[r2SCAN+D3(BJ)] trigonal Pt2Se10Sn2Ta (space group #164), ε_[1-100] = -0.8%, uniaxial: computed energy gap = 0.00 eV
[HSE06] orthorhombic PSc2Se (space group #59), (001) biaxial strain, ε = +1.5%: computed energy gap = 0.00 eV
[PBEsol] hexagonal AsAuSr (space group #194), keeping the SrAuP lattice: bulk modulus = 91 GPa
[TM] rhombohedral ordered Mg0.25Hg0.75S (space group #160), +2% [1-100] uniaxial strain, lateral dimensions fixed: total energy per atom referenced to zero strain = 2.365 meV atom⁻¹, σ_uniaxial (tensile > 0) = 1.547 GPa
[PBEsol] D019 Fe3Ga (space group P63/mmc), +3% biaxial strain in the (0001) plane: magnetization M = 1.61 μ_B/atom
[HSE06] Ba3GeBr2 (space group Immm): computed Eg (direct) = 0.351 eV
[PBEsol] orthorhombic AgIr2PtW4 (space group #25), (001) biaxial strain, ε = -0.5%: mean atomic volume = 14.9 Å3/atom
[MACE-MPA-0+D3(BJ) (machine-learned potential)] Sr4PBiO (space group I4mm): mean atomic volume = 28.7 Å3/atom
[r2SCAN+rVV10] monoclinic S4Sb3 (space group #12): ΔHf = -0.21 eV per atom
[r2SCAN] rhombohedral AlMo3Nb3Ta (space group #146), (11-20) biaxial strain, ε = -1.5%: lattice parameter c = 8.739 angstrom, crystal density = 9.728 g/cm^3, average nearest-neighbor distance = 2.608 angstrom, distance from molybdenum to the closest atom in its first coordination shell = 2.518 angstrom, d_max from Mo to its first coordination shell = 3.188 angstrom, strain component in the direction normal to (11-20) = 1.410 %
[EAM (force field)] Fe3Pt12Al (space group P4/mmm), +0.75% biaxial strain in the (001) plane: mean atomic volume = 14.2 Å3/atom
[HISS] triclinic C10H14O4Pt (space group #2), pressure: 2 GPa: computed energy gap = 3.94 eV
[r2SCAN] cubic FeNi2Sb (space group #225) (remark: not the ground state): magnetization M = 0.90 μ_B/atom
[r2SCAN] monoclinic Al4Ga3InN2P6 (space group #8): unit-cell edge length a = 25.50 angstrom, unit-cell parameter b = 3.734 angstrom, lattice parameter c = 6.516 angstrom, crystal density = 3.574 g/cm^3, average nearest-neighbor distance = 2.241 angstrom, lattice angle β of the conventional cell = 104.7 °
[MGGAC] rhombohedral Ag2HfO6Te (space group #146): optical transition energy (median) = 8.953 eV
[WC] Cu8Al (space group I4/mmm): DOS within ~0.2 eV of EF = 0.317 states/eV per atom